Calculated properties

Within PBEsol, monoclinic RbTl2Tb3S6 in C2/m is found to have an average distance from Rb to its 6 nearest neighbors of 3.226 angstrom and an average distance from Tl to its 6 nearest neighbors of 3.205 angstrom.
monoclinic KRb2Tl3I6 in C2/m was studied in r2SCAN, where its average distance from Rb to its 6 nearest neighbors equals 3.658 angstrom and its average distance from K to its 6 nearest neighbors equals 3.572 angstrom.
Within HSE06, monoclinic KRbCd2Ir2Cl12 in C2 is found to have an average distance from Rb to its 6 nearest neighbors of 3.267 angstrom and an average distance from K to its 6 nearest neighbors of 3.242 angstrom.